Simulation summary

Calculations on Li₄TaO₅ in I4/m, No. 87 with r²SCAN yield a magnetic moment per atom of 0.10 μB/atom.